r²SCAN+rVV10 run on hydroxylated α-cristobalite SiO₂(101) (single silanols, 4.9 OH/nm²), band of the rock of CH3 bonded to N (mixed with the antisymmetric N-C stretch of CH3 bonded to N; the 3rd highest in wavenumber of 3 such; one mode per cell) at the reacting site after the step Zn-O-H* + Hf(NMe2)4 → Zn-O-Hf(NMe2)3* + HNMe2 (earlier: ZnMe2 binds at O-H and loses Me as CH4, then H2O replaces the grafted group's Me with OH, releasing CH4), cell area 1.6 nm² (remark: the product may have lower forms) finished: contrib. of named motion to band = 43 %